DFT results

calcium metagermanate garnet, point defect Ca$_\text{i}$, at the defect's most favorable μ limit / r2SCAN with HSE06 band edges / formation energy with Fermi level at valence band top (charge +2): -1.31 eV
trigonal HgAs$_{2}$O$_{6}$ in P$\bar{3}$1m / r2SCAN meta-GGA / field gradient Vzz (Hg): -10.2 ×10²¹ V/m² / field gradient's asymmetry (Hg): 0.00 / quadrupole coupling size (Hg): 95.9 MHz / highest NQR line (Hg): 47.9 MHz
1L-BiOI/hafnium(0001) / r2SCAN+rVV10 with HSE06 band edges (remark: this method failed a lab check: a barrier's change between two contacts, against spectra) / electron barrier: -0.78 eV
magnesium germanium arsenide (001) covered by PZT 50/50 (110) [perovskite (100)] / r2SCAN+rVV10 with HSE06 band edges (remark: this method missed its lab check) / conduction offset (film less substrate): -0.30 eV
triclinic C$_{40}$H$_{34}$N$_{4}$ in P$\bar{1}$ / r2SCAN+rVV10 shifted to the HSE06 gap / direct absorption at 589 nm: 8.4 per μm
monoclinic SrAuSn in C2/m / r2SCAN meta-GGA / field gradient Vzz (Au): 16.6 ×10²¹ V/m² / field gradient's asymmetry (Au): 0.32
trigonal Ti$_{4}$Ir$_{2}$Cu$_{3}$ in P$\bar{3}$m1, recoil-free γ-ray resonance absorption by iridium-193 / r2SCAN meta-GGA / quadrupole splitting (Ir): 0.96 mm/s / field gradient Vzz (Ir): 6.24 ×10²¹ V/m² / field gradient's asymmetry (Ir): 0.07
rock salt barium oxide in Fm$\bar{3}$m, point defect La$_\text{Ba}$, at the defect's most favorable μ limit / r2SCAN with HSE06 band edges (remark: further charges may be stable) / formation energy with Fermi level at valence band top (charge +1): -3.21 eV / formation energy with Fermi level at valence band top (charge 0): 0.11 eV
tetragonal Ag$_{4}$TiSe$_{4}$ in I$\bar{4}$2m / HSE06 + spin-orbit coupling / undoped Seebeck coefficient (900 K): 378 μV/K
monoclinic MgAlO(PO$_{4}$) in P2$_{1}$/c, holes / r2SCAN + spin-orbit coupling (remark: The holes are so heavy that they may hop rather than move in bands, which the calculation assumes) / highest power factor over relaxation time (600 K): 16 ×10¹⁰ W/(m K² s)
PbAuCl3 in P21/c, 197Au Mössbauer spectrum / r2SCAN+rVV10 / quadrupole splitting (Au): -4.05 mm/s / field gradient Vzz (Au): -37.0 ×10²¹ V/m² / field gradient's asymmetry (Au): 0.44
tetragonal La$_{2}$IrGa$_{12}$ in P4/nbm, recoil-free γ-ray resonance absorption by iridium-193 / r2SCAN meta-GGA / quadrupole splitting (Ir): 0.33 mm/s / field gradient Vzz (Ir): 2.14 ×10²¹ V/m² / field gradient's asymmetry (Ir): 0.00
SrFeOsO6 in P312 / r2SCAN+U / field gradient Vzz (Os): -17.4 ×10²¹ V/m² / field gradient's asymmetry (Os): 0.00 / quadrupole coupling size (Os): 362 MHz / highest NQR line (Os): 181 MHz
alpha-potassium octahydrotriborate, holes / HSE06 + spin-orbit coupling / Seebeck coefficient at 900 K (doping 1e+18 per cm³): 855 μV/K / Seebeck coefficient at 900 K (doping 1e+19 per cm³): 657 μV/K / Seebeck coefficient at 900 K (doping 1e+20 per cm³): 458 μV/K / Seebeck coefficient at 900 K (doping 1e+21 per cm³): 260 μV/K
monoclinic C$_{6}$H$_{6}$AgBF$_{4}$N$_{4}$ in Pc, mobile electrons / r2SCAN + spin-orbit coupling / highest power factor over relaxation time (600 K): 19 ×10¹⁰ W/(m K² s)
monoclinic Ti$_{2}$V$_{2}$O$_{7}$ in C2/m / r2SCAN + spin-orbit coupling / orbital moments (spins along [−0.11 0 1], V): -0.035 μB
rhombohedral Ba$_{3}$Y$_{4}$O$_{9}$ in R32, holes / r2SCAN + spin-orbit coupling / highest power factor over relaxation time (300 K): 11 ×10¹⁰ W/(m K² s) / highest power factor over relaxation time (600 K): 13 ×10¹⁰ W/(m K² s) / highest power factor over relaxation time (900 K): 14 ×10¹⁰ W/(m K² s)
Ba3SrSb2O9 in P-1, La on Ba's site, site 2i at 0.01 1.0 0.25, in the growth that favours it most / r2SCAN with HSE06 band edges / formation energy with Fermi level at valence band top (charge +1): -2.15 eV / formation energy with Fermi level at valence band top (charge -1): 5.76 eV
Cu2HgGeSe2S2 in C2, Se vacancy / HSE06 hybrid DFT / transition level above valence band (0/-1): 0.66 eV / transition level below conduction band (0/-1): 0.10 eV
CuZn2InSe4 in I-42m, holes / HSE06 + spin-orbit coupling / Seebeck coefficient at 300 K (doping 1e+18 per cm³): 492 μV/K / Seebeck coefficient at 300 K (doping 1e+19 per cm³): 303 μV/K / Seebeck coefficient at 300 K (doping 1e+20 per cm³): 142 μV/K / Seebeck coefficient at 300 K (doping 1e+21 per cm³): 55 μV/K
hexagonal FrUS$_{2}$ in P6$_{3}$/mmc / r2SCAN+rVV10 / formation energy: -1.7 eV/atom
trigonal BaPdAsO$_{6}$ in P312 / r2SCAN meta-GGA / spin wave stiffness: 276 meV Å² / exchange stiffness: 0.85 pJ/m
tetragonal BaSr$_{2}$Fe$_{2}$O$_{6}$ in I4/mmm / r2SCAN + spin-orbit coupling / magnetic anisotropy constant: -0.44 MJ/m³ / magnetic anisotropy energy: -0.22 meV per magnetic atom
NiAuGe2 in P-3m1 / r2SCAN meta-GGA / quadrupole coupling size (Au): 328 MHz / highest NQR line (Au): 164 MHz